Computed values

Compound	Symmetry	Case	Method	Remark	Result
orthorhombic BaO2	No. 63	uniaxial strain ε = -1.2% along [010]	GAM	doubtful: it relaxed to a cell whose proportions differ from the given one's by over 8%	strain energy Es 0.161 meV atom⁻¹; uniaxial stress (tension positive) -0.070 GPa
LiB	P63/mmc	-	r²SCAN	-	computed Eg 0.00 eV
tetragonal PtCo	No. 129	-	r²SCAN	-	wavenumber of the lowest-lying optical phonon at the Brillouin zone centre (negative if imaginary) 82.54 cm⁻¹
tetragonal ZnCaGe	No. 129	-	GGA-PBEsol	-	intrinsic resistivity at 300 K 52.0 uOhm cm
tetragonal Al3Cr8B	No. 89	-	r²SCAN	-	wavenumber of the lowest-lying optical phonon at the Brillouin zone centre (negative if imaginary) 63.34 cm⁻¹
tetragonal AgWHf2	No. 123	-	r2SCAN+rVV10	-	density of electronic states g(E) within roughly 0.2 eV on either side of the Fermi level 0.744 states/eV per atom; Fermi-surface average of vF 4.329 10⁵ m/s
monoclinic Sc3Cd3Sb3SeS2	No. 8	-	GGA-PBEsol	-	average electron effective mass 0.20 m0
rhombohedral GaIn4As2P3	No. 160	-	GGA-PBEsol	-	elastic stiffness c44 27.49 GPa; Poisson's ratio (Hill) 0.291; hardness (Vickers, empirical estimate) 4.649 GPa; vL (polycrystal) 4.553 km s⁻¹; S-wave velocity of the polycrystalline material 2.471 km s⁻¹; Debye temperature from elastic constants 279.2 K
tetragonal MnRb2CsO4	No. 82	-	HISS	without LO-TO splitting	highest-frequency Γ mode without LO–TO splitting 850 cm⁻¹
HfTaB4	Immm	-	optB86b-vdW	-	enthalpy of formation -0.87 eV atom⁻¹
MAX-phase GaTa2C	-	uniaxial strain ε = +2.4% along [1-100]	r²SCAN	-	density of electronic states g(E) within roughly 0.2 eV on either side of the Fermi level 0.387 states/eV per atom; strain energy Es 6.407 meV atom⁻¹; uniaxial stress (tension positive) 5.906 GPa
rhombohedral HgMn4STe4	No. 160	-	MACE-MPA-0 (machine-learned potential)	not the ground state	bulk elastic modulus 38 GPa
tetragonal Al2CuNi	No. 123	-	GGA-PBEsol	-	bulk elastic modulus 154 GPa
MgSb2F8	C2/m	-	PET-MAD-S 1.6+D3(BJ) (machine-learned potential)	-	volume 13.9 Å³ per atom
hexagonal Fr6Se2IBr	No. 187	+1% (0001) biaxial strain	r²SCAN	without LO-TO splitting	highest-frequency Γ mode without LO–TO splitting 139 cm⁻¹
rhombohedral InPd3Mg3	No. 166	-	PET-OMat-S (machine-learned potential)	-	enthalpy of formation -0.60 eV atom⁻¹